First-principles data

crystal; space group; case; method; computed E_gap [eV]
Nb2ScB6; P6/mmm, hexagonal; -; r²SCAN+rVV10; 0.0
Sc3GaN4; Cmmm; -; optB88-vdW; 0.5
Sn4PbMgSe6; P2/m, monoclinic; -; SCAN+rVV10; 0.0
InCsBr2; R-3m, rhombohedral; -; B1WC; 3.3
Sr4Bi2O; I4mm; -; HSE; 1.5
Hg2SrGe2; I4/mmm, tetragonal; -; HSE; 0.0
GaPtNiCa2; Imm2, orthorhombic; at p = 6 GPa; r²SCAN; 0.0
Gd2Co2SiGe5; Amm2; -; HISS; 0.0